Task: estimate the rev-vdW-DF2 result for gaseous Cr(C13H16)(CO)3 (C13H16 has SMILES C1=CC(Cc2ccccc2)CCC1) (from the crystal with space group P21/c, Z = 4 per primitive cell).
Answer: permanent dipole moment 6.43 D and average Cr–C bond length 2.083 angstrom

Task: estimate the ωB97X-D3(BJ) result for gaseous W(OOH)Cl4.
Answer: total dipole moment 2.05 D

Q: What does ωB97X-D3(BJ) give for gaseous BF2CH3?
A: The total dipole moment is 1.74 D.

Q: What does rev-vdW-DF2 give for gaseous Ta(iPr-guan)(C5Me5)(NtBu) (from the crystal with space group P21/c, Z = 4 per primitive cell)?
A: The permanent dipole moment is 3.66 D, the average Ta–N bond length is 2.066 angstrom and the average Ta–C bond length is 2.458 angstrom.